First-principles data

- Sb2AsSe2 [C2/m], at 300 K: r2SCAN+rVV10 lattice thermal conductivity 1.8 W/(m·K), isotopically pure lattice thermal conductivity 1.9 W/(m·K), phonon thermal conductivity for a grain size of 100 nm 1.4 W/(m·K), lattice contribution to the thermal diffusivity 1.2 mm²/s, CV per unit volume 1.50 MJ/(m³ K), heat-capacity-weighted phonon–phonon linewidth in per cent of frequency 3.2
- orthorhombic SrGa2S4 (strontium thiogallate) [Fddd], temperature: 600 K: DFT-r2SCAN lattice thermal conductivity 1.6 W/(m·K), isotopically pure lattice thermal conductivity 1.6 W/(m·K), phonon thermal conductivity for a grain size of 100 nm 1.2 W/(m·K), lattice contribution to the thermal diffusivity 0.96 mm²/s, CV per unit volume 1.70 MJ/(m³ K), heat-capacity-weighted phonon–phonon linewidth in per cent of frequency 4.2